PBEsol ΔSCF on HSE06 geometries predicts that an In atom (bonded to 4 O at 2.02 to 2.34 Å and 1 N at 2.17 Å; bonded to the added N; 2.2 Å into the amorphous In2O3 from the interface) at an O vacancy with 2 N in place of 2 O beside it (charge +3; spin moment 1 μB; 1.0 Å into the amorphous In2O3 from the interface) in a stack of a-HfO$_{2}$ on a-In$_{2}$O$_{3}$ (remark: atoms' shifts narrowly missed their lab check; one small model of the interface; includes a wider rearrangement of the stack; an unsure alignment; atoms move off their sites; the defect has rebonded away from its first site) has an initial-state term of ΔE$_{B}$(In 3d) relative to the same atom in the defect-free model of 0.61 eV and an In 3d chemical shift due to final-state effects, relative to the same atom in the defect-free system of -0.37 eV.